Compound; System; Functional; d_min(O_molecule–W_surface) [angstrom]; d_min(C_molecule–W_surface) [angstrom]; Precursor Mo height above the top non-hydrogen atom of the undisturbed layer [angstrom]; Bader net charge of the adsorbate [e]
bare W(110) surface; "Mo(CO)6 adsorbed on a full inhibitor layer of hexafluoroacetylacetone (enol) (bound by Hhfac → C5HO2F6* + ½ H2; 2.0 per nm²), less one molecule per cell,, 1.48 nm² cell"; r2SCAN+rVV10; 2.06; 2.00; -1.7; -2.69